Computed values

We ran r²SCAN on Al₂NiCo [Fm3̄m, cubic] and found that its computed VBM–CBM gap is 0.00 eV.
We ran r²SCAN+rVV10 on KBe2F5 [I-42m] and found that its computed VBM–CBM gap is 8.01 eV.